wurtzite AlN by LDA → elastic stiffness constant C33 378.2 GPa, elastic stiffness constant C44 115.8 GPa [measured: C33 = 389 GPa, C44 = 125 GPa (wurtzite, 298 K)]
Na₃BiO₄ (No. 121) by PBE → elastic stiffness constant C33 48.97 GPa, elastic stiffness constant C44 24.24 GPa, isotropic Poisson ratio (VRH) 0.340, longitudinal sound speed in the polycrystalline material 3.822 km/s, transverse sound velocity vt of the polycrystalline aggregate 1.881 km/s, Debye temperature derived from elastic moduli 241.6 K
LiAu₃O₂ (No. 166) by PBEsol → elastic stiffness constant C33 101.5 GPa, elastic stiffness constant C44 8.09 GPa, isotropic Poisson ratio (VRH) 0.452, longitudinal sound speed in the polycrystalline material 3.104 km/s, transverse sound velocity vt of the polycrystalline aggregate 0.922 km/s, Debye temperature derived from elastic moduli 124.7 K
BaHgO₂ (No. 166) by r2SCAN → elastic stiffness constant C33 140.5 GPa, elastic stiffness constant C44 3.99 GPa